| crystal | symmetry | case | method | result | measured |
|---|---|---|---|---|---|
| TiNb | Cmmm | - | PET-OMat-S (machine-learned potential) | total energy with respect to the P3m1 structure -111.0 meV per atom | - |
| lanthanum dititanate | Cmc21 | -1.5% biaxial strain in the (001) plane | DFT (PBE) | lattice constant a 3.844 angstrom; unit-cell parameter b 25.45 angstrom; c lattice constant 5.801 angstrom; calculated density 5.683 g/cm3; average nearest-neighbor distance 1.970 angstrom; shortest La–X distance (X in the first shell) 2.387 angstrom | unstrained La2Ti2O7 (monoclinic layered perovskite, P21): density = 5.78 g/cm³ (theoretical density from unit cell) |
| Ba2RuTaO6 | Fm-3m | +3% uniaxial strain along [001] | DFT (PBE) | total magnetic moment per atom 0.10 μB per atom | - |
| PtNi2 | P2/m | +0.5% biaxial strain in the (001) plane | DFT (PBEsol) | total magnetic moment per atom 0.54 μB per atom | - |
| TaMo | Cmmm | - | DFT (PBEsol) | volume per atom 16.3 A^3/atom | - |
| cubic barium stannate | Pm-3m | started as R3m | GW (G0W0@PBE) | calculated band gap E_g 2.06 eV | band gap = 3.1 eV (perovskite) |
| silver subfluoride (Ag2F) | P-3m1 | - | r2SCAN meta-GGA | C33 214.3 GPa; C44 16.88 GPa; Hill-averaged Poisson ratio 0.396; polycrystalline longitudinal sound velocity 3.770 km/s; v_t (polycrystal) 1.567 km/s; Debye temperature from elastic constants 214.9 K | - |
| ordered W0.5Mo0.5N | Pmm2 | +3% shear strain between [001] and [100] | DFT-LDA | average DOS within approximately ±0.2 eV of the Fermi level 0.518 states/eV per atom | - |
| CdCoO2 | Pmc21 | - | PET-OMat-S (machine-learned potential) | volume per atom 14.5 A^3/atom | - |
| InGaAlN3 | P3m1 | +2.4% uniaxial strain along [0001] | DFT (PBE) | calculated band gap E_g 0.65 eV | - |
| ordered Ta0.25Nb0.75Se2 | P2/m | +1.5% uniaxial strain along [100] | MACE-MPA-0 (machine-learned potential) | volume per atom 22.6 A^3/atom | - |
| Li3VNi3O8 | R-3m | - | r2SCAN+rVV10 | volume per atom 9.0 A^3/atom | - |